Calculated properties

r2SCAN gives ordered LiTa0.75Nb0.25O3 (R3) a band gap's slope at 300 K (by thermal expansion) of -0.10 meV/K, a band gap's zero point shift (by thermal expansion) of -31 meV and a band gap's shift at 300 K (by thermal expansion) of -47 meV. HSE06+SOC predicts that mobile electrons in tetragonal TlSe has a highest power factor over relaxation time (with a coefficient of at least 100 microvolt per K, 300 K) of 7.9 ×10¹⁰ W/(m K² s) and a highest power factor over relaxation time (with a coefficient of at least 100 microvolt per K, 600 K) of 25 ×10¹⁰ W/(m K² s). r2SCAN predicts that Sm3SbO3 (C2/m) (at 600 K) has a frequency below which heat is carried (50%) of 46 cm-1 and a frequency below which heat is carried (90%) of 138 cm-1. r²SCAN+U gives Mn2V3O8 (C2/m) (temperature: 600 K) a frequency below which heat is carried (50%) of 69 cm-1 and a frequency below which heat is carried (90%) of 254 cm-1. r²SCAN+rVV10 gives CrPS4 (P-1) a rms displacement at 298 K (Cr, a) of 0.090 Å, a rms displacement at 298 K (Cr, b) of 0.127 Å, a rms displacement at 298 K (Cr, c) of 0.123 Å, a rms displacement at 298 K (P, a) of 0.094 Å, a rms displacement at 298 K (P, b) of 0.126 Å and a rms displacement at 298 K (P, c) of 0.124 Å. HSE06+SOC predicts that mobile electrons in SeS2 (P1) has a highest power factor over relaxation time (with a coefficient of at least 100 microvolt per K, 300 K) of 6.4 ×10¹⁰ W/(m K² s). r2SCAN gives SrVHTeO6 (P2_1/c) an isochoric specific heat at 298 K of 0.488 J/(g K). r²SCAN+SOC predicts that Ba3Ga2Sb4 (C2/m) (remark: The undoped crystal's own electrons and holes change the coefficient by 10 μV/K or more up to 10²⁰ per cm³ at 300 K, up to 10²¹ at 600 K and up to 10²¹ at 900 K, and the second set's often at heavier doping and lower temperature too. Those values, of which some even have their sign reversed, hang on the overlap, and on giving electrons and holes the same relaxation time. r2SCAN can close a real gap. HSE06 gives these bands no gap) has a undoped conductivity over relaxation time (300 K) of 26 ×10¹⁸ per Ω m s, a undoped conductivity over relaxation time (600 K) of 29 ×10¹⁸ per Ω m s and a undoped conductivity over relaxation time (900 K) of 32 ×10¹⁸ per Ω m s.